Computed values

At the HSE06 level, RbKAs2F8 (space group C2, No. 5) (remark: doubtful: it includes the strain energy of another functional's geometry) shows a mixing energy relative to KAsF4 and RbAsF4 in the C2 structure of 0.216 meV atom⁻¹.